Computed values

Task: estimate the LAK on r²SCAN geometries result for an In atom (bonded to 5 O; 3.88 Å from the defect) at an O vacancy holding one H (charge +1; as H on metal; the missing O was bonded to 3 In; nearest metals In at 2.0 Å, In at 2.1 Å, In at 2.2 Å, In at 3.7 Å and In at 3.7 Å) in amorphous In-Ga oxide (In:Ga = 3:1) (remark: such values missed their lab check, which had only other elements; a learned potential made the glass).
Answer: quadrupole coupling C_Q of ¹¹⁵In -419 MHz

Q: What does r²SCAN+rVV10 give for the etch step (*O)3TiF + HCl(g) → (*O)2TiClF···*OH (HCl adding across the Ti-O back bond; Ti in place of the reacting Si atom) on α-cristobalite SiO2(101) with 4.9 single silanols per nm² (1.63 nm² cell)?
A: The zero-point correction to the activation barrier (from the adsorbed state) is -0.06 eV, the zero-point correction to the transition-state energy (relative to the separated reactants) is -0.01 eV, the zero-point correction to the adsorption energy before reaction is 0.06 eV and the zero-point correction to the reaction energy (from the separated reactants to the product) is 0.14 eV.

Q: What does r²SCAN+rVV10 give for the reaction N-H* + Ru(dmpd)2 → N-Ru(dmpd)* + Hdmpd (Ru(dmpd)2 = bis(2,4-dimethylpentadienyl)ruthenium) at a full inhibitor layer of acetic acid (bound by AcOH + NH2* → C2H3O2* + NH3; 4.3 per nm²) on amorphous Si3N4, surface groups: 4.3 NH2/nm² + 4.3 NH/nm² (1.16 nm² cell) (remark: not checked against measurements; its edge-sharing tetrahedra may be unusually reactive; one patch of a glass that a learned potential made; the slab has a lower form)?
A: The reaction energy (from the separated reactants to the separated products) is 1.63 eV.

Q: What does HSE06 on r²SCAN geometries give for a single interstitial Mo atom in a-HfSiO4 (mean over cells' lowest sites) (remark: not checked against measurements; a learned potential made the glass)?
A: The transition level above valence band (+4/+3) is 1.57 eV, the transition level above valence band (+3/+2) is 2.85 eV and the transition level above valence band (+2/+1) is 3.97 eV.

Q: What does hybrid DFT (HSE06) give for a substitutional beryllium atom in cubic diamond (C) (in its lowest form at each charge)?
A: The lowest principal value of the elastic dipole (positive if it expands the crystal) (charge -1, Fermi level at the valence band top) is 6.8 eV, the middle principal value of the elastic dipole (positive if it expands the crystal) (charge -1, Fermi level at the valence band top) is 14.6 eV and the highest principal value of the elastic dipole (positive if it expands the crystal) (charge -1, Fermi level at the valence band top) is 14.6 eV.

Task: estimate the a collision-limit estimate on ωB97M(2)//PBE0-D3(BJ) with Lindemann falloff result for the gas-phase reaction MoOBr2 → MoBr2 + O (remark: not checked against measurements).
Answer: log10 of an upper bound on the rate constant in s⁻¹ (300 °C, in 100 Pa of N2) -46.4

Task: estimate the r²SCAN ΔSCF result for a boron interstitial in c-BN (charge +1, atom: N with 4 B at 1.43 to 1.63 Å, 1.4 Å from the defect) (remark: such values missed their lab check).
Answer: core-level N 1s binding-energy shift (relative to the perfect crystal) 0.90 eV, initial-state part of the N 1s shift (relative to the perfect crystal) 0.96 eV and final-state (screening) part of the N 1s shift (relative to the perfect crystal) -0.06 eV

Task: estimate the B2GP-PLYP-D3(BJ)//ωB97X-D3(BJ) result for gaseous GaOBr (name: bromooxogallium) (remark: not checked against measurements).
Answer: vertical ionization energy 10.28 eV, adiabatic ionization energy 10.03 eV, vertical electron affinity 0.81 eV, adiabatic electron affinity 1.72 eV and anion vertical detachment energy 2.78 eV

Task: estimate the r²SCAN molecular dynamics result for the recoil ejection of HfF from the surface of initially bare monoclinic HfO2(-111), then modified (O replaced by 2 F: 0.8 per nm²) (kick along the outward normal to the group HfF as a whole with ligands that it shared with its neighbours, which has 5 Hf-O, 1 Hf-F and 1 F-Hf bonds to the surface and whose Hf lies 1.23 Å below the highest atom, 1.31 nm² cell at 0 K, one trajectory after a recoil of 19.28 eV) (remark: may be off, as the trajectory didn't conserve energy well).
Answer: kinetic energy of the HfF along the normal (at 13.57 fs) 16.95 eV, kinetic energy of the HfF along the normal (at 24.88 fs) 13.95 eV, kinetic energy of the HfF along the normal (at 39.9 fs) 10.35 eV, kinetic energy of the HfF along the normal (at 56.87 fs) 6.98 eV, kinetic energy of the HfF along the normal (at 79.72 fs) 3.56 eV and kinetic energy of the HfF along the normal (at 109.13 fs) 2.34 eV

Q: What does HSE06 on r²SCAN geometries give for an In atom (bonded to 6 O and 1 H; to 6 O without the defect; 2.29 Å from the defect) at interstitial H (charge -1; as H on metal; nearest metals Ga at 1.7 Å, In at 2.3 Å, Ga at 2.5 Å, In at 2.8 Å and In at 3.1 Å) in amorphous oxide of In and Ga in the atomic ratio 1:5 (remark: such values missed their lab check, which had only other elements; a learned potential made the glass; usually not the lowest form at this charge)?
A: The quadrupole coupling C_Q of ¹¹⁵In is 194 MHz.

Task: estimate the optB88-vdW//rev-vdW-DF2 result for the reaction CuCl* + B* → Cu* + BCl* on Cu(111) (remark: this method puts whole depositions too far uphill).
Answer: reaction energy (each species adsorbed separately) -1.01 eV

Task: estimate the ωB97M-V//ωB97X-D3(BJ) result for the gas-phase ligand exchange Zn(CH3)2 + Zn(C2H5)2 → Zn(C2H5)(CH3) + Zn(C2H5)(CH3).
Answer: Eckart tunneling factor at the highest transition state (100 °C) 1, Eckart tunneling factor at the highest transition state (200 °C) 1, Eckart tunneling factor at the highest transition state (300 °C) 1 and Eckart tunneling factor at the highest transition state (400 °C) 1

Q: What does rev-vdW-DF2 give for the surface reaction CCH2CH2CH(O)CHC* + O* ⟶ CCHCH2CH(O)CHC* + OH* on the W(110) slab (remark: not checked against measurements)?
A: The reaction energy (each species adsorbed separately) is 1.05 eV.

Task: estimate the RPBE//rev-vdW-DF2 result for the reaction Ti(CH3NCH2)(N(CH3)2)3* → Ti(N(CH3)2)3* + CH3NCH2* on Al-terminated γ-TiAl(110) (remark: this method puts whole depositions too far uphill).
Answer: reaction energy (each species adsorbed separately) -1.05 eV

Q: What does rev-vdW-DF2 give for NH3 adsorbed on Co/Si-terminated CoSi2(110) (1.21 nm² cell) (remark: not checked against measurements; at best metastable in rev-vdW-DF2; a forced packing, past saturation; the program warned about an electronic state)?
A: The mean adsorption energy per adsorbate (negative if bound) (7.4 per nm²) is -0.21 eV.

Task: estimate the DFT (r2SCAN) result for Ga impurity at the Σ5 (210)[001] symmetric tilt grain boundary in face-centered cubic Ag (one solute atom per 0.75 nm²) (remark: this method missed its lab check).
Answer: segregation energy from a substitutional site in bulk Ag (negative if bound) (most stable site) -0.31 eV

Task: estimate the PBE0-D3(BJ)/SMD//B3LYP-D4 result for Ga–P bond scission in Ga(OH)2(H2O)-PH2, a molecular model of GaP, via acidic hydrolysis with H3O⁺ in water (4 further explicit waters, etchant at 1 mol/L, hydrolysis) (remark: this method missed its lab check; the change with temperature is unreliable; the metal has fewer neighbors than in many solids, so may react far more easily than its film; the metal may hold too few waters; ωB97M-V's barriers on metals are below measured ones).
Answer: log10 of the Eyring rate per bond in s⁻¹ (80 °C, 1 mol/L of etchant) 4.3 and log10 of the Eyring rate per bond in s⁻¹ (160 °C, 1 mol/L of etchant) 5.9

Task: estimate the detailed balance with unit sticking on RPBE//rev-vdW-DF2 result for surface-bound WO2I2 on silicon-terminated tetragonal WSi2(112) (remark: the same calculation in rev-vdW-DF2 missed its lab check on binding energies; the surface itself rearranges; some starts fell apart, so it may be short-lived).
Answer: log10 of the desorption rate constant in s⁻¹ (200 °C) 3.3, log10 of the desorption rate constant in s⁻¹ (300 °C) 5.9 and log10 of the desorption rate constant in s⁻¹ (400 °C) 7.7

Task: estimate the hybrid DFT (HSE06) result for a substitutional sulfur impurity at the carbon site in 4H-SiC (in its lowest form at each charge) (remark: not checked against measurements).
Answer: lowest principal value of the elastic dipole (positive if it expands the crystal) (charge +1, Fermi level at the valence band top) 10.9 eV, middle principal value of the elastic dipole (positive if it expands the crystal) (charge +1, Fermi level at the valence band top) 15.7 eV and highest principal value of the elastic dipole (positive if it expands the crystal) (charge +1, Fermi level at the valence band top) 17.4 eV

Q: What does PBE0-D3(BJ)//ωB97X-D3(BJ) give for the process e⁻ + Mo(CO)2(PF3) → Mo(CO)2⁻ + PF3 (DEA, gas phase) (remark: not checked against measurements)?
A: The thermochemical threshold energy at 0 K is 1.22 eV.

Q: What does r²SCAN on HSE06 geometries give for zinc at an interstitial site in diamond cubic Si in No. 227 (charge +1, spin 1/2, about Td symmetry, nucleus: Si with 4 Si at 2.36 Å, 7.08 Å from the atom with the most spin, mean of 4 alike) (remark: probably depends on the cell's size; the isotropic part lacks core polarization)?
A: The isotropic ²⁹Si hyperfine coupling a is -2.42 MHz and the axial ²⁹Si hyperfine coupling b (A∥ = a + 2b) is 0.01 MHz.

Task: estimate the PBEsol on HSE06 geometries result for a substitutional chromium impurity at the indium site in bixbyite In2O3 (charge 0, spin 3/2, on the In site with 6 O at a mean 2.18 Å, about S6 symmetry, nucleus: In with 6 O at 2.13 to 2.24 Å, 3.81 Å from the atom with the most spin, mean of 6 alike) (remark: the isotropic part lacks core polarization).
Answer: isotropic ¹¹⁵In hyperfine coupling a 7.63 MHz and axial ¹¹⁵In hyperfine coupling b (A∥ = a + 2b) 0.45 MHz

Task: estimate the HSE06-D3//r²SCAN+rVV10 result for CO adsorbed on fluorinated α-Al2O3(0001), with 15.3 bridging F per nm² (coverage 0.73 per nm², intact) (remark: not checked against measurements).
Answer: adsorption energy (negative if bound) -0.14 eV

Task: estimate the PBE0-D3(BJ) result for the gas-phase reaction SiH3(NEtMe) → SiH2 + HNEtMe.
Answer: magnitude of the transition state's imaginary frequency 1542 cm-1, Si-H distance in the transition state (breaking bond) 1.602 Å, Si-N distance in the transition state (breaking bond) 1.879 Å and N-H distance in the transition state (forming bond) 1.404 Å